ScB2N3 (Cmcm) was studied in rev-vdW-DF2, where its average volume per atom equals 9.5 Å^3/atom.
An atomically thin sheet of SnSSe was studied in revPBE, where its lowest ω_opt(Γ) (< 0 if imaginary) equals 64.35 cm^-1.
Al2Ga4P3As3 (P1, triclinic) was studied in DFT (r2SCAN), where its calculated smallest direct gap equals 1.839 eV.
Sr3Ni2MoO9 (P63/mmc, hexagonal) was studied in PBE+U, where its formation energy from the elements equals -2.25 eV atom⁻¹.
Within PET-OMAD-S (machine-learned potential), CuGaAsCl (I212121, orthorhombic) is found to have a bulk modulus K of 48 GPa.
Ca2WMoO8 (C2) was studied in DFT (PBE) (remark: doubtful), where its electron effective mass m* equals 4.73 m_0.
CsCdI2Br (Pmmm, orthorhombic) (-1.2% uniaxial strain along [010]) was studied in DFT (PBEsol) (remark: without LO-TO splitting), where its highest phonon wavenumber at q = 0 (without LO–TO splitting) equals 176 cm^-1.
SrPbTi2O6 (I-42m, tetragonal) was studied in DFT (PBE) (remark: doubtful: it includes the strain energy of another functional's geometry), where its formation energy from the elements equals -2.68 eV atom⁻¹.
FeB-type TiB (+3% biaxial strain in the (100) plane, other dimensions held) was studied in DFT (PBE), where its density of states within about 0.2 eV of the Fermi energy equals 0.565 states/eV per atom and its mean in-plane normal stress in the tension-positive convention equals 13.63 GPa.
ordered Ta0.5Nb0.5As0.5P0.5 (Imm2, orthorhombic) (+1.5% biaxial strain in the (001) plane) was studied in r2SCAN+rVV10 (remark: doubtful: the average over energy may be far from the value at the Fermi level itself, and can even change the other way), where its density of states within about 0.2 eV of the Fermi energy equals 0.157 states/eV per atom.
An atomically thin sheet of SnCuO2 (+1.5% uniaxial strain in its plane, at right angles to a shortest lattice vector) was studied in DFT (PBE), where its average distance from each atom to its closest neighbor equals 2.030 angstrom, its distance between the outermost atomic planes equals 1.535 angstrom, its shortest bond length from O to its first coordination sphere equals 1.944 angstrom, its longest O–X distance (X = first-shell neighbor) equals 1.979 angstrom and its lateral strain ε_lat (in-plane) equals -0.933 %.
Within PET-MAD-S 1.6 (machine-learned potential), In2GaP3 (Imm2) is found to have an average volume per atom of 23.8 Å^3/atom.